Simulation summary

crystal & case & theory & remark & thermochemical reaction threshold ΔE(0 K) [eV] \\
\hline
the gas-phase dissociative ionization e⁻ + IrCp(CO)(SMe2) → IrCp(SMe2) + CO⁺ + 2 e⁻ & - & r2SCAN-D4//ωB97X-D3(BJ) & not checked against measurements; a ground state's spin is unsure & 17.02 \\
the gas-phase dissociative ionization e⁻ + GaCl2I → GaCl2⁺ + I + 2 e⁻ & - & CCSD(T)//ωB97X-D3(BJ) & not checked against measurements & 11.03 \\
the gas-phase dissociative electron attachment e⁻ + W(O)Me2 → W(O)Me + CH3⁻ & - & CCSD(T)//ωB97X-D3(BJ) & not checked against measurements; a ground state's spin is unsure & 3.16 \\
e + WSCl$_3$ → S + WCl$_3$+ + 2e (dissociative ionization, gas phase) & - & CCSD(T)//ωB97X-D3(BJ) & not checked against measurements; some of this molecule's thresholds have a large triples correction; a ground state's spin is unsure & 13.20 \\
electron-attachment-induced cleavage of vapor-phase BH$_2$(NH$_3$) into neutral BH(NH$_3$) and the atomic hydrogen anion & - & CCSD(T)//ωB97X-D3(BJ) & not checked against measurements; a ground state's spin is unsure; spin-contaminated & 3.43 \\
gas-phase ion-pair formation e⁻ + nBu → C2H5⁻ + C2H4⁺ + e⁻ & parent molecule: butyl radical & PBE0-D3(BJ)//ωB97X-D3(BJ) & not checked against measurements & 11.68 \\
the gas-phase dissociative ionization e⁻ + POCl → PCl⁺ + O + 2 e⁻ & - & PBE0-D3(BJ)//ωB97X-D3(BJ) & not checked against measurements & 15.54 \\
the gas-phase ion-pair formation e⁻ + TiH3Cl → TiH2Cl⁺ (rearranged) + H⁻ + e⁻ & - & CCSD(T)//ωB97X-D3(BJ) & not checked against measurements & 9.24 \\
the gas-phase dissociative electron attachment e⁻ + tBuF → CH3CF(CH2)CH3 + H⁻ & parent molecule: tert-butyl fluoride & PBE0-D3(BJ)//ωB97X-D3(BJ) & not checked against measurements & 3.65 \\
ion-pair production in the gas phase (e + GeClI → GeCl⁺ + I⁻ + e) & - & r2SCAN-D4//ωB97X-D3(BJ) & not checked against measurements & 7.31 \\
F-loss channel forming NbFCl$_2$⁻ in DEA to gaseous NbF$_2$Cl$_2$ & - & B2GP-PLYP-D3(BJ)//ωB97X-D3(BJ) & not checked against measurements & 3.91 \\
gas-phase dissociative electron attachment e⁻ + ZrH(NHMe)3 → Zr(NHMe)3 + H⁻ & - & ωB97M-V//ωB97X-D3(BJ) & not checked against measurements & 2.46 \\
F-loss channel forming TiHF$_2$⁻ in DEA to gaseous TiHF$_3$ & - & r2SCAN-D4//ωB97X-D3(BJ) & not checked against measurements & 5.16 \\
gas-phase dissociative ionization e⁻ + In(NMe3) → In + NMe3⁺ + 2 e⁻ & - & PBE0-D3(BJ)//ωB97X-D3(BJ) & not checked against measurements & 7.98 \\
gas-phase dissociative electron attachment e⁻ + ZnEt(iPr) → ZnEt + iPr⁻ & - & B2GP-PLYP-D3(BJ)//ωB97X-D3(BJ) & not checked against measurements & 2.89 \\
gas-phase dissociative electron attachment e⁻ + EtCp → C7H8⁻ (SMILES CCC1=CC=C[C]1) + H & parent molecule: ethylcyclopentadienyl radical & PBE0-D3(BJ)//ωB97X-D3(BJ) & not checked against measurements & 3.14 \\
the gas-phase ion-pair formation e⁻ + SiF3(O2CH) → SiF2(O2CH)⁺ + F⁻ + e⁻ & - & ωB97M-V//ωB97X-D3(BJ) & not checked against measurements & 10.60 \\
EI fragmentation RuH$_2$(PF$_3$)$_2$ + e⁻ → [PF$_3$]⁺ + RuH$_2$(PF$_3$) + 2e⁻ (gas phase) & - & r2SCAN-D4//ωB97X-D3(BJ) & not checked against measurements & 12.79 \\
gas-phase dissociative ionization e⁻ + InMe2(NMe3) → InMe2 + NMe3⁺ + 2 e⁻ & - & ωB97M-V//ωB97X-D3(BJ) & not checked against measurements & 8.41 \\
EI fragmentation GaF$_3$(CO) + e⁻ → [CO]⁺ + GaF$_3$ + 2e⁻ (gas phase) & - & B2GP-PLYP-D3(BJ)//ωB97X-D3(BJ) & not checked against measurements & 14.56 \\
electron-attachment-induced cleavage of vapor-phase FeH(CO) into neutral Fe(CO) and the atomic hydrogen anion & - & B2GP-PLYP-D3(BJ)//ωB97X-D3(BJ) & not checked against measurements; spin-contaminated; a ground state's spin is unsure & 2.64 \\
gas-phase dissociative electron attachment e⁻ + WF5(NEtMe) → WF5 + NEtMe⁻ & - & B2GP-PLYP-D3(BJ)//ωB97X-D3(BJ) & not checked against measurements & 2.77 \\
gas-phase dissociative ionization e⁻ + InCl2(OtBu) → InCl2 + OtBu⁺ (rearranged) + 2 e⁻ & - & PBE0-D3(BJ)//ωB97X-D3(BJ) & not checked against measurements & 8.75 \\
electron-attachment-induced cleavage of vapor-phase ReI$_2$ into neutral ReI and the atomic iodine anion & - & r2SCAN-D4//ωB97X-D3(BJ) & not checked against measurements; a ground state's spin is unsure & 0.46 \\
gas-phase dissociative electron attachment e⁻ + Ti(vinyl)Cl3 → TiCl3 + C2H3⁻ & - & B2GP-PLYP-D3(BJ)//ωB97X-D3(BJ) & not checked against measurements & 2.13 \\
reaction ZrCl$_3$(OCH$_2$CF$_3$)(g) + e⁻ → ZrCl$_3$(g) + OCH$_2$CF$_3$⁻(g) & - & ωB97M-V//ωB97X-D3(BJ) & not checked against measurements & 2.50 \\
gas-phase dissociative ionization e⁻ + BMe2(OAc) → BMe2⁺ + OAc + 2 e⁻ & - & CCSD(T)//ωB97X-D3(BJ) & not checked against measurements & 11.85 \\
the gas-phase dissociative electron attachment e⁻ + GeCl3(OEt) → GeCl2(OEt) + Cl⁻ & - & PBE0-D3(BJ)//ωB97X-D3(BJ) & not checked against measurements & 0.30 \\
the gas-phase dissociative electron attachment e⁻ + InMe2(NEt2) → InMe(NEt2)⁻ + CH3 & - & ωB97M-V//ωB97X-D3(BJ) & not checked against measurements & 1.14 \\
the gas-phase ion-pair formation e⁻ + Rh(EtCp)(CO)2 → Rh(EtCp)(CO)⁻ + CO⁺ + e⁻ & - & PBE0-D3(BJ)//ωB97X-D3(BJ) & not checked against measurements & 14.94 \\
the gas-phase dissociative electron attachment e⁻ + Nb(O)Me3 → Nb(O)Me2 + CH3⁻ & - & ωB97M-V//ωB97X-D3(BJ) & not checked against measurements & 3.04 \\
gas-phase DEA pathway of GeF$_3$(OH) with GeF$_3$⁻ as the ionic fragment and OH as the neutral fragment & - & CCSD(T)//ωB97X-D3(BJ) & not checked against measurements & 0.80 \\